DFT results

| Compound | Case | Theory | Remark | Harmonic vibrational frequency [cm^-1] | Anharmonic frequency (Morse estimate) [cm^-1] | Harmonic wavenumber after deuteration (H → D) [cm^-1] |
|---|---|---|---|---|---|---|
| α-cristobalite SiO2(101) with 4.9 single silanols per nm² | band of the O-H stretch of OH bonded to Si (one mode per cell) at the reacting site before the step O-SiMe3* + Si2Cl6 → O-Si(SiCl3)Cl2* + SiMe3Cl (earlier: SiMe3(NMe2) binds at O-H and loses NMe2 as HNMe2; SiCl3 = trichlorosilyl), 1.6 nm² cell | r2SCAN+rVV10 | such values missed their lab check in r2SCAN+rVV10 | 3783 | 3594 | 2755 |